Compound; Case; Theory; Remark; s-projected atomic spin population (PAW sphere) [electrons]; p-electron spin moment of the atom within its PAW sphere [electrons]
amorphous InGaZnO4 cooled from the melt at 3 K/ps; "O atom (neighbours Ga at 1.99 Å (which has 5 O), Ga at 2.15 Å (6 O), In at 2.22 Å (6 O), In at 2.28 Å (5 O); 2.72 Å from the defect) at an O vacancy (charge +1; the missing O was bonded to 3 In and 1 Zn; nearest metals In at 2.1 Å, Zn at 2.2 Å, In at 2.6 Å, In at 3.1 Å and In at 3.3 Å)"; HSE06 on r2SCAN geometries; "a learned potential made the glass; it may ionize in a larger cell; this form is never the stable one in HSE06"; 0.007; 0.026